* Co₃Si [#194], vanadium-on-Si substitution, site fraction 1/6: HSE06 mean density of states in a window of roughly ±0.4 eV centred on EF 0.515 states/eV per atom
* Ba₂SrTi₃O₉ [#35], neutral vacant Ba site, 30-atom supercell, referenced to the pure elements: r2SCAN defect formation enthalpy ΔHf 9.78 eV
* CaLa₂ZrO₆ [#14], (010) slab, thickness t = 12.0 Å: HSE06 calculated lowest direct band-gap energy E_dir 4.681 eV
* A15 W, substitutional Sc impurity (12-fold site), site fraction 1/32: r2SCAN+rVV10 ΔE_sub 1.60 eV